First-principles data

[r2SCAN+rVV10//rev-vdW-DF2] Rh(C₂H₄)₂(acetylacetonate) adsorbed on the Rh(111) surface pre-covered by 10.2 H atoms per nm², 1.57 nm² cell, acac: acetylacetonate (remark: the same calculation in rev-vdW-DF2 missed its lab check on clean surfaces; it may split as it lands; the slab's lower magnetic state isn't used): ΔE_ads relative to the clean surface (positive = weaker adsorption) = 0.37 eV
[DD-PBE0 on HSE06 geometries] h-BN (P63/mmc), B on N's site next to B on N's site, at the measured lattice, charge -1, spin 1/2, about Cs symmetry, nucleus: B with 4 B at 1.56 to 1.82 Å, part of the defect and with the most spin, mean of 2 alike: isotropic hyperfine parameter a for ¹¹B = -5.54 MHz, b(¹¹B) (A∥ = a + 2b) = 12.9 MHz, ¹¹B nuclear quadrupole coupling eQV_zz/h = -2.63 MHz, net unpaired spin inside the atomic Voronoi polyhedron = 0.191 electrons